Calculated properties

GGA-PBE gives the (10-10) InScS3 surface in P63/mmc (slab thickness = 14.4 Å) a mean distance to the nearest neighbour of 2.526 Å, a distance between the film's outermost nuclei of 13.09 Å and a shortest distance between two atoms of 2.388 Å.
revPBE+D3(BJ) predicts that zinc-site gallium in ZnSiN2 in R3m (1/7 substitution) has a computed widest gap near the Fermi level of 1.067 eV and a computed gap between filled and empty levels of 0.000 eV.
HSE predicts that neutral sulfur on the molybdenum site in a sheet of ordered W0.5Mo0.5S2 (36-atom simulation cell) (remark: doubtful) has a computed widest gap near the Fermi level of 0.821 eV.
LDA gives nitrogen-site carbon (site 2 of 3) in GaAl5N6 in P31m (doped with 16.7% carbon) a net spin moment of the cell of 0.989 μB and a largest spin moment on one atom of 0.171 μB.
GGA-PBE gives ordered InSe0.5S0.5 in P-3m1 a computed smallest direct gap of 0.525 eV.
GGA-PBEsol gives the (100) surface of Si3C2Ge in Imm2 (8.0 Å film) an electron affinity of 4.99 eV.
LDA predicts that the (100) surface of CoMnAs2 in Pmn21 (5.2 Å film) has a net magnetic moment of 0.78 μB per atom.
GGA-PBEsol predicts that NiO in Fm-3m (remark: not the ground state) has a net magnetic moment of 0.57 μB per atom.